Computed values

Ca3SeTe2 (P-3m1), on the lattice of Ca3STe2 | rSCAN | electron effective mass: 0.36 mₑ
ZrTa4Mo (Amm2, #38), (010) biaxial strain, ε = -3% | SCAN+rVV10 | DOS near E_F (about ±0.2 eV): 1.273 states/eV per atom
nickel tungstate (NiWO4) (P2/c, #13), +4.5% [010] uniaxial strain | PBEsol+SOC | total magnetic moment per atom: 0.33 μ_B/atom
C6H2B2Cl2Se4 (P-1, #2) | r²SCAN+D3(BJ) | E_f: -0.14 eV per atom
HfRh4Ag2Si (P4/mmm, #123), at the lattice parameters of HfRh4Zn2Si | r2SCAN meta-GGA | DOS near E_F (about ±0.2 eV): 0.505 states/eV per atom | polycrystalline shear modulus in the Voigt-Reuss-Hill approximation: 65.07 GPa | Young's modulus E in the Hill approximation: 181.4 GPa | elastic constant C11: 376.0 GPa | elastic constant C12: 197.6 GPa | elastic constant C13: 278.0 GPa
BiSF (P3m1, #156) | r²SCAN+D3(BJ) | cell volume per atom: 20.1 Å³/atom
C16H8Br2As2O2 (P21/c) | MACE-MPA-0+D3(BJ) (machine-learned potential) (remark: doubtful: the cells may differ in a second way, such as a distortion that only some of them made, so their differences needn't come from the stated change) | cell volume per atom: 13.6 Å³/atom
MgLi2GeSe4 (I-42m, #121) | r2SCAN meta-GGA | cell volume per atom: 24.0 Å³/atom
CsSbF4 (C2), on the lattice of CsAsF4 | SCAN (remark: doubtful) | hole effective mass (harmonic mean over directions): 3.881 mₑ
LiCu4S4 (P-3m1, #164) | PET-OMat-S (machine-learned potential) | polycrystalline shear modulus in the Voigt-Reuss-Hill approximation: 15.98 GPa | Young's modulus E in the Hill approximation: 43.50 GPa | elastic constant C11: 123.9 GPa | elastic constant C12: 70.15 GPa | elastic constant C13: 10.92 GPa | elastic constant C33: 75.52 GPa
Mn2AlSi (I4/mmm, #139), spin-polarized, FM | r2SCAN meta-GGA | cell volume per atom: 12.4 Å³/atom
BaMnSb2O8 (C2/m, #12), parallel spin configuration | r2SCAN meta-GGA | maximum local spin moment: 2.795 μ_B
Cs2Eu2AsSb (P4mm, #99) | HSE06 hybrid DFT (remark: doubtful: it includes the strain energy of another functional's geometry) | E_f: -0.90 eV per atom
Fe2NiPd (P4/nmm, #129) | r2SCAN meta-GGA (remark: without LO-TO splitting) | top zone-centre optical mode: 291 1/cm
Pd8Ga6SnGe (R3, #146), (0001) biaxial strain, ε = +0.5% | r2SCAN meta-GGA | DOS near E_F (about ±0.4 eV): 0.205 states/eV per atom | elastic strain energy: 0.485 meV atom⁻¹ | average in-plane stress (σ_xx + σ_yy)/2 (tensile > 0): 1.047 GPa
Cs4Ag2PAs (Amm2) | revPBE0 | calculated electronic band gap: 2.39 eV
magnesium cyanamide (MgCN2) (R-3m, #166), -1% [0001] uniaxial strain | B3LYP | calculated electronic band gap: 5.61 eV
LaPbO2Br (I4mm) | HSE06 hybrid DFT | calculated direct gap E_g,dir: 4.190 eV
Nb6AlPb (Pm-3, #200) | r2SCAN meta-GGA | DOS near E_F (about ±0.2 eV): 1.342 states/eV per atom
CdGe4Se5 (I4/mmm, #139) | DFT-LDA | E_f: -0.32 eV per atom
CaAg (Pm-3m, #221) | DFT-LDA | calculated electronic band gap: 0.00 eV
TaMnIr2 (Pmmm, #47), (001) biaxial strain, ε = +1.5% | r²SCAN-L (remark: not the ground state; doubtful: the cells may be in different spin or electronic states, so their differences needn't come from the stated change) | maximum local spin moment: 2.347 μ_B
Ti3Mo3C4 (P3m1, #156) | r2SCAN meta-GGA | DOS near E_F (about ±0.2 eV): 0.688 states/eV per atom
sulfur (S) (P2_1/c, #14), (010) plane strained biaxially by +2%, remaining dimensions unchanged | revM06 | calculated direct gap E_g,dir: 5.119 eV